Computed values

Compound & Symmetry & Case & Method & Remark & Heat of formation [eV/atom] \\
\hline
CdCo3V4O12 (cadmium cobalt vanadium oxide) & Im-3, No. 204 & - & PBEsol & doubtful & -1.78 \\
ScBiTe (scandium bismuth telluride) & P4/nmm, No. 129 & - & SCAN+rVV10 & - & -0.85 \\
BiSO & I4/mmm, No. 139 & - & RPA@r2SCAN & - & -0.94 \\
ordered Mg0.8Cd0.2Se0.4Te0.6 & R3m, No. 160 & - & HSE06 & doubtful: it includes the strain energy of another functional's geometry & -1.05 \\
Ga13C2 & R-3m & - & r²SCAN & - & 0.15 \\
HgAu2SiS3Se & Cm, No. 8 & - & LDA & - & -0.25 \\
SrRh2S6 (strontium rhodium sulfide) & P-31m, No. 162 & - & WC & - & -0.67 \\
intermetallic PdGa6 & P4/mmm, No. 123 & - & LDA & doubtful: it includes the strain energy of another functional's geometry & -0.12 \\
HfSn2Se6 & - & sheet & PBEsol & - & -0.62 \\
intermetallic InYAl & P-62m, No. 189 & - & PET-MAD-S 1.6 (machine-learned potential) & - & -0.49 \\
intermetallic NiCo6Al & P4/mmm, No. 123 & - & PBEsol & - & -0.09 \\
ordered In0.25Al0.75N & R3m, No. 160 & - & PET-OMAD-S (machine-learned potential) & - & -1.03 \\
V3RuNi3Si5 & R3m & - & BEEF-vdW & doubtful: it includes the strain energy of another functional's geometry & -0.16 \\
CIn4Cl6O & R3m & - & r2SCAN+rVV10 & - & -0.91 \\
intermetallic RuCo5Cu2 & P-6m2, No. 187 & - & r²SCAN & doubtful: it includes the strain energy of another functional's geometry & 0.14 \\
SnBa2O2S2 & P2_1/m, No. 11 & - & SOGGA & doubtful: it includes the strain energy of another functional's geometry & -1.87 \\
Au3GeS4 & Pmn2_1, No. 31 & - & r²SCAN & - & -0.05 \\
PtCs2Cl4IBr & I4mm, No. 107 & - & BEEF-vdW & doubtful: it includes the strain energy of another functional's geometry & -1.31 \\
ZrTaCrC (zirconium tantalum chromium carbide) & P-6m2, No. 187 & - & WC & doubtful: it includes the strain energy of another functional's geometry & -0.06 \\
Ti6C5O & C2/m, No. 12 & - & AM05 & doubtful: it includes the strain energy of another functional's geometry & -1.29 \\
LiBa2RuO6 (lithium barium ruthenium oxide) & Fm-3m, No. 225 & - & r²SCAN & - & -2.08 \\
In3GaP3Bi & Cm, No. 8 & - & r²SCAN & - & -0.22 \\
Fe6ZnGe (iron zinc germanide) & P4/mmm, No. 123 & - & r²SCAN & - & -0.04 \\
Hf5ZrAlAs2 & Amm2 & - & OFR2 & doubtful: it includes the strain energy of another functional's geometry & -0.66 \\